Calculated properties

Q: What does r2SCAN meta-GGA give for La11Pt4In9 [Cmmm]?
A: The 5d-projected local density of states at the Fermi level per eV per lanthanum atom is 0.77, the 4f-projected local density of states at the Fermi level per eV per lanthanum atom is 0.090, the 5d-projected local density of states at the Fermi level per eV per platinum atom is 0.13, the 5s-projected local density of states at the Fermi level per eV per indium atom is 0.029 and the 5p-projected local density of states at the Fermi level per eV per indium atom is 0.37.

Task: estimate the r²SCAN+rVV10 shifted to the HSE06 gap result for BaMgSe$_2$ [Cmcm, #63].
Answer: static refractive index n(0) 2.21, clamped-ion dielectric permittivity ε(∞) 4.88, real refractive index (589 nm) 2.31, static electronic birefringence 0.042, optical anisotropy Δn (589 nm) 0.040 and Abbe's number 16

Q: What does r²SCAN+rVV10 give for C$_5$H$_{16}$Cl$_2$MgO$_9$P$_2$ [P$\bar{1}$, #2]?
A: The calculated E$_g$ (direct) is 5.09 eV.

Task: estimate the r2SCAN meta-GGA result for B82-Zr$_2$Al [P6$_3$/mmc, #194].
Answer: average Bader charge of Zr 0.65 e and average Bader charge of Al -1.30 e